Calculated properties

| Compound | System | Theory | Remark | log10[uptake rate on Ru(0001) / uptake rate on SiOCH] at 250 °C | log10[uptake rate on Ru(0001) / uptake rate on SiOCH] at 350 °C |
|---|---|---|---|---|---|
| bare Ru(0001) versus methylated amorphous SiO2 (a model of SiOCH), with 2.8 Si-CH3 and 1.4 OH per nm² | initial uptake of bis(ethylcyclopentadienyl)ruthenium after the inhibitor acetylacetone (enol) (100 Pa; a layer with a one-molecule gap in each cell wherever it stays), precursor at 10 Pa | transition-state theory on optB88-vdW//r2SCAN+rVV10 (no better than guessing on published processes) | r2SCAN+rVV10 missed its lab check on sticking probabilities; first steps on ideal surfaces, not a film's selectivity; one patch of a glass that a learned potential made; the slab may have a lower form; this approach missed its lab check on selectivity; uptake on Ru(0001) may be too high; uptake on SiOCH may be too high | 14.1 | 11.0 |